First-principles data

Calculations on an O atom (bonded to 1 In, 1 Ga and 1 Zn; 2.89 Å from the defect) at interstitial H (charge -1; as H on metal; nearest metals Zn at 1.8 Å, In at 2.0 Å, Ga at 2.8 Å, Ga at 3.1 Å and In at 3.2 Å) in amorphous InGaZnO4 (a-InGaZnO4) with HSE06 on r2SCAN geometries (remark: such values missed their lab check; a learned potential made the glass; usually not the lowest form at this charge) yield a quadrupole coupling C_Q of ¹⁷O of 4.37 MHz.